First-principles data

4H-SiC(0001), with one H on each top Si atom, after adsorbing 2.0 O per nm², in-plane supercell area: 0.98 nm2; HSE06//r2SCAN+rVV10 (remark: a rebuilt layer, which a real surface needn't reach; on the hexagonally stacked one of this polytype's two terraces; r2SCAN+rVV10 missed its lab check on level shifts); modification-induced vacuum level shift, measured against the potential deep inside the slab: -0.26 eV
rearranged NH2- and NH-terminated amorphous Si3N4 surface at an adsorbed HF coverage of 6.9 nm⁻², in-plane supercell area: 1.16 nm2; HSE06//r2SCAN+rVV10 (remark: a rebuilt layer, which a real surface needn't reach; one patch of a glass that a learned potential made); modification-induced vacuum level shift, measured against the potential deep inside the slab: 0.54 eV
MgO(111) pre-fluorinated to 13.1 bridging F/nm², with 3.3 O/nm² subsequently replaced at 2 F per O, in-plane supercell area: 0.92 nm2; r2SCAN+rVV10 (remark: a rebuilt layer, which a real surface needn't reach); modification-induced vacuum level shift, measured against the potential deep inside the slab: -0.17 eV
HF/anatase-TiO2(101) (coverage 3.4 nm⁻², clean starting surface), in-plane supercell area: 1.16 nm2; rev-vdW-DF2//r2SCAN+rVV10 (remark: a rebuilt layer, which a real surface needn't reach); modification-induced vacuum level shift, measured against the potential deep inside the slab: 0.11 eV
GaN(0001), with OH on three in four of the top Ga atoms and H2O on the rest, after replacing 8.6 OH per nm² by F, 1.05 nm² cell; RPBE//r2SCAN+rVV10 (remark: the polar slab has an unscreened field; the starting surface has a lower form); modification-induced vacuum level shift, measured against the potential deep inside the slab: 1.66 eV
AlN(10-10), with one F on each top Al and one H on each top N, after replacing 3.2 N per nm² by 3 F each, in-plane supercell area: 0.93 nm2; HSE06//r2SCAN+rVV10 (remark: a rebuilt layer, which a real surface needn't reach); modification-induced vacuum level shift, measured against the potential deep inside the slab: 1.12 eV
MoS2 monolayer with an H adatom density of 11.5 nm⁻², in-plane supercell area: 1.40 nm2; HSE06//r2SCAN+rVV10 (remark: a rebuilt layer, which a real surface needn't reach); modification-induced vacuum level shift, measured against the potential deep inside the slab: -0.41 eV
F-adsorbed InP(110) (θ = 8.2 F/nm², initially adsorbate-free surface), in-plane supercell area: 1.47 nm2; r2SCAN+rVV10 (remark: a rebuilt layer, which a real surface needn't reach; this method missed its lab check on level shifts); modification-induced vacuum level shift, measured against the potential deep inside the slab: 1.11 eV
Si0.5Ge0.5(100)-(2×1), with one H on each dimer atom, after replacing 1.6 H per nm² by Cl, 1.23 nm² cell; RPBE//r2SCAN+rVV10 (remark: one random arrangement of the alloy; r2SCAN+rVV10 missed its lab check on level shifts); modification-induced vacuum level shift, measured against the potential deep inside the slab: 0.35 eV
initially bare wurtzite ZnO(10-10) with 6.0 O per 100 Å² each replaced by 2 Cl, in-plane supercell area: 1.34 nm2; HSE06//r2SCAN+rVV10; modification-induced vacuum level shift, measured against the potential deep inside the slab: 1.46 eV
fluorinated rutile SnO2(110), with 4.7 terminal F and 4.7 bridging F per nm², after adsorbing 0.8 HF per nm², 1.29 nm² cell; rev-vdW-DF2//r2SCAN+rVV10 (remark: sensitive to the slab's thickness); modification-induced vacuum level shift, measured against the potential deep inside the slab: 0.01 eV
restructured a-HfO2 with F after substituting 2 F for each of 2.5 O atoms per nm², in-plane supercell area: 1.20 nm2; HSE06//r2SCAN+rVV10 (remark: a rebuilt layer, which a real surface needn't reach; one patch of a glass that a learned potential made; the slab may be too thin); modification-induced vacuum level shift, measured against the potential deep inside the slab: 0.47 eV
Si(100) 2×1 with both atoms of every dimer bearing one H, and Cl in place of 6.8 H per nm², in-plane supercell area: 1.18 nm2; rev-vdW-DF2//r2SCAN+rVV10 (remark: r2SCAN+rVV10 missed its lab check on level shifts); modification-induced vacuum level shift, measured against the potential deep inside the slab: 1.02 eV
(0001)-oriented α-quartz SiO2 with 2 F in place of each of 0.7 O atoms per nm² of its originally bare, siloxane-bridged surface, in-plane supercell area: 1.44 nm2; rev-vdW-DF2//r2SCAN+rVV10; modification-induced vacuum level shift, measured against the potential deep inside the slab: 0.05 eV
initially bare amorphous InGaZnO4, after adsorbing 12.0 HBr per nm², 1.16 nm² cell; rev-vdW-DF2//r2SCAN+rVV10 (remark: a rebuilt layer, which a real surface needn't reach; one patch of a glass that a learned potential made); modification-induced vacuum level shift, measured against the potential deep inside the slab: 1.10 eV
initially bare bixbyite Y2O3(111), after adsorbing 1.5 HF per nm², 1.94 nm² cell; HSE06//r2SCAN+rVV10; modification-induced vacuum level shift, measured against the potential deep inside the slab: -0.33 eV
initially bare NiO(100), after replacing 2.9 O per nm² by 2 Cl each, in-plane supercell area: 1.38 nm2; RPBE//r2SCAN+rVV10 (remark: a rebuilt layer, which a real surface needn't reach); modification-induced vacuum level shift, measured against the potential deep inside the slab: 1.54 eV
hydroxylated α-Al2O3(0001), with 15.3 bridging OH per nm², after adsorbing 1.5 HCl per nm², 1.37 nm² cell; rev-vdW-DF2//r2SCAN+rVV10; modification-induced vacuum level shift, measured against the potential deep inside the slab: 1.86 eV
a rearranged form of fluorinated β-Ga2O3(010), with terminal F and bridging F, after adsorbing 4.4 HF per nm², 1.37 nm² cell; rev-vdW-DF2//r2SCAN+rVV10 (remark: a rebuilt layer, which a real surface needn't reach); modification-induced vacuum level shift, measured against the potential deep inside the slab: -1.27 eV
initially bare bixbyite In2O3(111) surface after replacement of 1.7 O/nm² with Cl (2 Cl per O replaced), in-plane supercell area: 1.78 nm2; r2SCAN+rVV10; modification-induced vacuum level shift, measured against the potential deep inside the slab: 0.62 eV
HCl-dosed m-ZrO2(-111), initially clean, at an uptake of 0.8 HCl nm⁻², in-plane supercell area: 1.33 nm2; r2SCAN+rVV10; modification-induced vacuum level shift, measured against the potential deep inside the slab: 0.11 eV
initially clean Ge(100)-p(2×2) with buckled dimers after adsorption of 12.5 Cl atoms per nm², in-plane supercell area: 1.28 nm2; RPBE//r2SCAN+rVV10 (remark: a rebuilt layer, which a real surface needn't reach; r2SCAN+rVV10 missed its lab check on level shifts); modification-induced vacuum level shift, measured against the potential deep inside the slab: 1.57 eV
F-substituted α-MoO3(010) (initially bare, 0.8 O replaced per nm², 2 F per replaced O), in-plane supercell area: 1.29 nm2; HSE06//r2SCAN+rVV10 (remark: the slab may be too thin); modification-induced vacuum level shift, measured against the potential deep inside the slab: -0.05 eV